Computed values

ordered PbSnS$_{1.5}$Se$_{0.5}$ (space group P4mm, tetragonal), neutral S on the Se site, 32-atom cell, from the pure elements by DFT-LDA → ΔE$_{f}$ -0.19 eV
ordered Sb$_{2}$S$_{0.5}$Te$_{2.5}$, neutral Sb monovacancy (site 3 of 4) in a sheet, 20-atom cell, from the pure elements by BLYP (remark: doubtful: it includes the strain energy of another functional's geometry) → ΔE$_{f}$ 1.34 eV
La-Au-Cu compound LaAuCu$_{4}$ (space group F$\bar{4}$3m, cubic), neutral Cu on the Au site, 24-atom cell, from the pure elements by DFT (PBEsol) → ΔE$_{f}$ 1.05 eV
GaAl$_{2}$PSb$_{2}$ (space group Cm, monoclinic), neutral interstitial Sb, 30-atom cell, from the pure elements by DFT (PBEsol) (remark: doubtful) → ΔE$_{f}$ 2.43 eV